DFT results

SiGe (F-43m) with S on 6.25% of the Si sites (1.5×10²¹ cm⁻³) (ordered alloy, periodic array of neutral dopants, at the undoped r2SCAN lattice, site symmetry -43m) was studied in r²SCAN (remark: not checked against measurements; another form is close in energy, and other methods may prefer it), where its average bond length around S equals 2.527 Å, its S off-centering distance equals 0.00 Å, its mean radius R$_{1}$ of the replaced atom's first coordination shell in the dopant-free host equals 2.402 Å, its mean lattice strain Δa/a on cell relaxation equals 0.169 %, its fractional lattice constant change divided by dopant number density equals 1.15 Å^3 and its calculated E$_{g}$(strained) − E$_{g}$(unstrained) for the dopant-induced lattice strain alone equals 0.008 eV.